First-principles data

* Si2Cl6 adsorbed on W(110), with half a layer of O in threefold hollows (2×1), coverage 0.88 per nm², intact: r²SCAN+rVV10 (remark: at best metastable, as a reacted form is lower in r2SCAN+rVV10) shortest adsorbate-surface Cl(ads)···W(surf) contact (non-bonded) 3.58 angstrom, largest change in Si–Si bond distance upon adsorption 0.037 angstrom, largest Δr(Si–Cl) upon adsorption 0.008 angstrom